{"compound": "Ru-on-Ru(0001) thermal ALD with (dmbd)Ru(CO)3 dosed first, O3 second and H2 third", "system": "doses: 10 Pa for 2 s then 100 Pa for 10 s then 100 Pa for 10 s, with 5 s purges, dmbd: 2,3-dimethylbutadiene", "method": "a mean-field microkinetic model on rev-vdW-DF2 (worse than guessing on published processes)", "remark": "this model missed its lab check; the model has no sink for the precursor's carbon, so any that stays limits growth; no growth of Ru, with solid RuO2 favoured; that may be false, as this functional puts deposition too far uphill", "net Ru growth per cycle (100 °C) [atoms/nm²]": 0.00}